First-principles data

r²SCAN predicts that rhombohedral InCrS3 (R3c, no. 161) has a conduction-band effective mass of 0.79 mₑ.
r²SCAN predicts that orthorhombic SnICl (Pnma, no. 62) has a conduction-band effective mass of 0.51 mₑ.
r²SCAN predicts that tetragonal Li2MgCdSb2 (I-42d, no. 122) has a conduction-band effective mass of 0.34 mₑ.
r2SCAN+rVV10 gives monoclinic SrGeI4 (P21/m, no. 11) a conduction-band effective mass of 0.68 mₑ.
r²SCAN gives monoclinic CsGaSe2 (C2/c, no. 15) a conduction-band effective mass of 0.82 mₑ.
r2SCAN+rVV10 predicts that monoclinic RhPoBr (C2/m, no. 12) has a conduction-band effective mass of 0.38 mₑ.
r²SCAN predicts that tetragonal ZnCN2 (I-4m2, no. 119) has a conduction-band effective mass of 0.67 mₑ.
r2SCAN+rVV10 gives orthorhombic CuCd2I5 (Cmcm, no. 63) a conduction-band effective mass of 0.73 mₑ.
r²SCAN gives orthorhombic AgI (Cmcm, no. 63) a conduction-band effective mass of 0.23 mₑ. In experiments on AgI (phase not stated), the electron mass is 0.53 m_e (weighted average over directions).
r2SCAN+rVV10 gives rhombohedral K2AgPBr6 (R-3, no. 148) a conduction-band effective mass of 0.38 mₑ.
r2SCAN+D4 predicts that MoAs2Te2 (P3m1) has a conduction-band effective mass of 0.87 mₑ.
r²SCAN predicts that chalcopyrite InAlAs2 has a conduction-band effective mass of 0.09 mₑ.
r²SCAN gives orthorhombic Cs2CdO2 (Ibam, no. 72) a conduction-band effective mass of 0.37 mₑ.
r2SCAN+D4 gives AgHgGaSe3 (C2221) a conduction-band effective mass of 0.14 mₑ.
r2SCAN+rVV10 gives cubic Cs2AgRhCl6 (Fm-3m, no. 225) a conduction-band effective mass of 0.47 mₑ.
r²SCAN gives trigonal CaGe3HCl5 (P3m1, no. 156) a conduction-band effective mass of 0.11 mₑ.
r2SCAN+rVV10 predicts that tetragonal CsMnAs (P4/nmm, no. 129) has a conduction-band effective mass of 0.61 mₑ.
r²SCAN predicts that orthorhombic BaTeO3 (Ama2, no. 40) has a conduction-band effective mass of 1.28 mₑ.
r2SCAN+U predicts that orthorhombic Mn3(BO3)2 (Pnnm, no. 58) has a conduction-band effective mass of 0.48 mₑ.
r²SCAN gives monoclinic NaPSe2 (Pm, no. 6) a conduction-band effective mass of 0.16 mₑ.
r²SCAN gives Li2PbO3 (C2/c) a conduction-band effective mass of 0.38 mₑ.
r²SCAN predicts that orthorhombic Li3AuS2 (Ibam, no. 72) has a conduction-band effective mass of 0.43 mₑ.
r²SCAN gives orthorhombic K2PbO3 (Cmc21, no. 36) a conduction-band effective mass of 0.53 mₑ.
r²SCAN gives Sn2OS (P4/nmm) a conduction-band effective mass of 0.38 mₑ.
r2SCAN+rVV10 predicts that tetragonal LiSrN (P42/mmc, no. 131) has a conduction-band effective mass of 0.28 mₑ.
r²SCAN predicts that orthorhombic TlAuO2 (Cmcm, no. 63) has a conduction-band effective mass of 1.35 mₑ.
r2SCAN+rVV10 gives Li2ThN2 (P-3m1) a conduction-band effective mass of 0.96 mₑ.
r2SCAN+rVV10 predicts that orthorhombic GeP2S (Pmn21, no. 31) has a conduction-band effective mass of 0.37 mₑ.
r2SCAN+rVV10 gives orthorhombic RaAg2GeSe4 (I222, no. 23) a conduction-band effective mass of 0.41 mₑ.
r²SCAN predicts that tetragonal Cs2SbI5 (P4/mmm, no. 123) has a conduction-band effective mass of 0.12 mₑ.
r2SCAN+rVV10 gives YP12I3 (P-1) a conduction-band effective mass of 0.31 mₑ.
r2SCAN+rVV10 predicts that orthorhombic AsSeI (P212121, no. 19) has a conduction-band effective mass of 0.66 mₑ.